[r2SCAN+rVV10] ScTeI7 (P21/c): theoretical E_g^dir = 1.61 eV
[r2SCAN] InTi3N3 (P4/mmm, No. 123): D_calc = 5.50 g/cc, formation energy with respect to competing phases = 209 meV per atom, cohesive energy E_c = 5.86 eV per atom, DOS at E_F = 0.37 per eV per atom
[r2SCAN] Y2CoNi9 (Immm, No. 71): D_calc = 7.96 g/cc, cohesive energy E_c = 4.84 eV per atom, DOS at E_F = 0.69 per eV per atom
[r2SCAN] AlTa3N6 (Pnma, No. 62): formation energy per atom = -1.2 eV per atom